First-principles data

[LDA] trigonal MoVS₂Se₂ in P3m1: net magnetization = 0.05 μ_B/atom
[LDA (VWN)] Ce₂TeI₂, atomically thin sheet, two monolayers in the same orientation, iodine above iodine: DOS near E_F (about ±0.2 eV) = 3.394 states/eV per atom, spin polarization near the Fermi level = 82.98 %, maximum spin magnetic moment on a single atom = 1.008 μB
[PBEsol] Ca2ScReO6 in Fm-3m: DOS near E_F (about ±0.4 eV) = 0.380 states/eV per atom
[PBEsol] Sn4TeSeS6 in C2, 1 + 1 superlattice (remark: doubtful): directional harmonic mean hole mass ⟨1/m_h*⟩⁻¹ = 0.716 m_0
[PBEsol] tetragonal AlCdC₂Ni₆ in P4/mmm, (2,2) superlattice: crystallographic density D_x = 8.003 g/cm^3, mean nearest-neighbour (NN) spacing = 2.022 Å, lattice parameter along the a axis = 3.763 Å, length of lattice vector c = 15.11 Å, average bond length from Al to its 12 closest atoms = 2.613 Å, average bond length from Cd to its 12 closest atoms = 2.717 Å
[PBE+D3(BJ)] monoclinic MgCdCl₄ in C2/m: directional harmonic mean hole mass ⟨1/m_h*⟩⁻¹ = 1.459 m_0
[MS2] trigonal InSn in P3m1, (2,2) superlattice: DOS near E_F (about ±0.4 eV) = 0.503 states/eV per atom
[PBE] rhombohedral Li₂TaNbO₆ in R3 (remark: doubtful): conduction-band effective mass = 1.43 m_0